Calculated properties

crystal; space group; case; functional; bulk modulus [GPa]
Co3PtGe4; C2/m; with the lattice vectors of Co3NiGe4; r2SCAN; 211